First-principles data

We ran DFT (PBE) on ZrTi3O8 (space group C222) and found that its heat of formation is -3.15 eV atom⁻¹. When ordered Mg0.75Cd0.25O (space group Pm-3m) (under biaxial strain of -1% in the (001) plane) is calculated with BLYP (remark: doubtful), the directionally averaged hole effective mass (harmonic mean) is 0.680 m_0. We ran PET-OMat-S (machine-learned potential) on ZnTiCO (space group R3m) (remark: without LO-TO splitting) and found that its highest-frequency Γ mode without LO–TO splitting is 742 1/cm. When a 2D sheet of SbVSe4 (uniaxial ΔL/L0 = +1.6% along the in-plane direction orthogonal to a shortest lattice vector) is calculated with DFT (PBEsol), the mean density of states in a window of roughly ±0.2 eV centred on EF is 0.472 states/eV per atom, the spin polarization P close to the Fermi level is 39.23 %, the maximum site-projected spin moment is 0.412 μB, the strain energy per atom is 1.009 meV per atom and the 2D uniaxial stress σ (positive in tension) is 0.751 N/m.